Computed values

The etch step *ZrF4 + HF(g) → *ZrF4-F + H (on 1 O) (HF splitting its H-F bond) on fluorinated (1̄11) surface of monoclinic ZrO₂ (18.0 F per nm²) (site Zr initially bonded to O at 1.97, 1.99, 2.24 Å and F at 2.02, 2.07, 2.16, 2.36 Å, 1.33 nm² cell) was studied in r2SCAN+rVV10 (remark: not checked against measurements; an adsorbed atom ends beneath the surface; other bonds change too; the surface is metastable, as it has a lower form), where its energy of the same dissociation (from the separated reactants to its lowest product found, which may be bonded otherwise than in the equation) equals 0.02 eV.